hcp titanium, (0001) biaxial strain, ε = +1.6% by PBE (remark: without LO-TO splitting) => top zone-centre optical mode 193 cm⁻¹
rhombohedral Ag2TaNbO6 [R3, rhombohedral] by MACE-MPA-0 (machine-learned potential) (remark: without LO-TO splitting) => top zone-centre optical mode 868 cm⁻¹
rhombohedral Pb4MgSe3Te2 [R3m, rhombohedral] by GFN1-xTB (tight binding) (remark: without LO-TO splitting) => top zone-centre optical mode 200 cm⁻¹
SnSeTe, nanosheet, in-plane εxx = εyy = +3.6% by MACE-MPA-0 (machine-learned potential) (remark: without LO-TO splitting) => top zone-centre optical mode 183 cm⁻¹
monoclinic HfVO4 [P2_1/c, monoclinic] by MACE-MPA-0 (machine-learned potential) (remark: without LO-TO splitting) => top zone-centre optical mode 768 cm⁻¹
monoclinic Pt2Pd2GeSi3 [Pm, monoclinic] by PET-OMat-S (machine-learned potential) (remark: without LO-TO splitting) => top zone-centre optical mode 375 cm⁻¹
tetragonal barium diselenide (BaSe2) [I4/mmm, tetragonal] by PBEsol (remark: without LO-TO splitting) => top zone-centre optical mode 272 cm⁻¹
tetragonal scandium tantalate (ScTaO4) [P-4m2, tetragonal] by SevenNet-0 (machine-learned potential) (remark: without LO-TO splitting) => top zone-centre optical mode 668 cm⁻¹